Calculated properties

compound, symmetry, method, remark, result
trigonal BaAl2ZrO6, P-3m1, PBEsol, -, hole eff. mass (directional harmonic avg.) 1.357 m₀
Cd2InPN4, Pmn21, r2SCAN+D4, -, hole eff. mass (directional harmonic avg.) 1.089 m₀
monoclinic InBiSb2O6, Pc, r2SCAN+D4, doubtful, hole eff. mass (directional harmonic avg.) 2.434 m₀
LaSeF, R-3m, AM05, -, hole eff. mass (directional harmonic avg.) 0.702 m₀
cubic CaMg3Te4, P-43m, PBEsol, doubtful, hole eff. mass (directional harmonic avg.) 0.625 m₀
monoclinic Zn2Sn2AsSb3, C2, HSE06, -, hole eff. mass (directional harmonic avg.) 0.061 m₀
ScFeB2O6, R-3, PBEsol, not the ground state, hole eff. mass (directional harmonic avg.) 1.448 m₀; G_VRH 84.35 GPa; Young's modulus E in the Hill approximation 218.5 GPa; elastic constant C11 354.7 GPa; elastic constant C12 140.8 GPa; elastic constant C13 113.3 GPa
Na2CdSnO4, I-4, r2SCAN+D3(BJ)-ATM, doubtful, hole eff. mass (directional harmonic avg.) 1.306 m₀
trigonal InSiCN, P3m1, PBEsol, -, hole eff. mass (directional harmonic avg.) 0.531 m₀; G_VRH 99.23 GPa; Young's modulus E in the Hill approximation 249.9 GPa; elastic constant C11 312.7 GPa; elastic constant C12 97.21 GPa
La3AlS6, P3m1, r2SCAN, -, hole eff. mass (directional harmonic avg.) 0.567 m₀
ScGaAl2N4, Pm, LDA, -, hole eff. mass (directional harmonic avg.) 2.634 m₀
monoclinic Ag2CdThTe4, P2/m, r2SCAN, -, hole eff. mass (directional harmonic avg.) 0.370 m₀
Rb2Ra2SO2, C2/m, r2SCAN+D4, doubtful, hole eff. mass (directional harmonic avg.) 1.245 m₀
rhombohedral LiAgTeBr6, R3, LDA (VWN), doubtful, hole eff. mass (directional harmonic avg.) 2.234 m₀
Zn4STe3, P3m1, r2SCAN, -, hole eff. mass (directional harmonic avg.) 0.289 m₀
hexagonal PbAt2, P63mc, mTASK, -, hole eff. mass (directional harmonic avg.) 0.605 m₀
cubic K2PdH6, Fm-3m, PBEsol, doubtful, hole eff. mass (directional harmonic avg.) 2.558 m₀
InGaAl2Sb4, Amm2, r2SCAN, -, hole eff. mass (directional harmonic avg.) 0.130 m₀
tetragonal CaBeSi2As4, I-4, PBEsol, -, hole eff. mass (directional harmonic avg.) 0.791 m₀; G_VRH 7.96 GPa; Young's modulus E in the Hill approximation 22.90 GPa; elastic constant C11 86.10 GPa; elastic constant C12 52.58 GPa
MgSc2O4, Cmce, PBEsol, doubtful, hole eff. mass (directional harmonic avg.) 2.114 m₀
tetragonal HgZnSi2P4, I-4, HLE16, -, hole eff. mass (directional harmonic avg.) 0.465 m₀
monoclinic K6H4IBr, C2/m, optB88-vdW, doubtful, hole eff. mass (directional harmonic avg.) 1.512 m₀
rhombohedral La2YScO6, R3, PBEsol, -, "hole eff. mass (directional harmonic avg.) 1.508 m₀; G_VRH 47.49 GPa; Young's modulus E in the Hill approximation 127.0 GPa; maximum phonon frequency at Γ (simulation cell) 569.4 1/cm; energy of mixing ΔE_mix (reference states: LaScO3 and LaYO3, both in space group R-3) 5.912 meV per atom; polycrystalline Poisson's ratio ν (Hill average) 0.338"
rhombohedral GaAl2B2N5, R3m, vdW-DF2, -, hole eff. mass (directional harmonic avg.) 0.816 m₀
tetragonal Cs5AuSOSe, P4mm, r2SCAN, doubtful, hole eff. mass (directional harmonic avg.) 2.244 m₀
monoclinic K2TlIn3Br6, C2, r2SCAN, doubtful, hole eff. mass (directional harmonic avg.) 0.636 m₀
Lu4Te5S, Pm, r2SCAN, -, "hole eff. mass (directional harmonic avg.) 0.304 m₀; maximum phonon frequency at Γ (simulation cell) 257.3 1/cm; energy of mixing ΔE_mix (reference states: Lu2Te3 and Lu2S3, both in space group P21/m) 8.686 meV per atom"
tetragonal BVO4, I41/amd, HLE17, -, hole eff. mass (directional harmonic avg.) 2.251 m₀
monoclinic LaHTe2, P21/m, BLYP, doubtful, hole eff. mass (directional harmonic avg.) 0.991 m₀
tetragonal B2CTe, I-42d, r2SCAN, -, hole eff. mass (directional harmonic avg.) 0.371 m₀
monoclinic Nb3VO10, Pm, r2SCAN+D3(BJ)-ATM, doubtful, hole eff. mass (directional harmonic avg.) 7.189 m₀
cubic Sr6GeO8, Fm-3m, r2SCAN, -, hole eff. mass (directional harmonic avg.) 1.314 m₀